Calculated properties

Task: estimate the r²SCAN result for monoclinic ordered Hf$_{0.5}$Zr$_{0.5}$O$_2$ (space group Pc) (pressure: 1.5 GPa).
Answer: electron effective mass 1.59 electron masses

Q: What does DFT-LDA give for tetragonal YAlN$_2$ (space group I4$_1$/amd)?
A: The electron effective mass is 0.32 electron masses.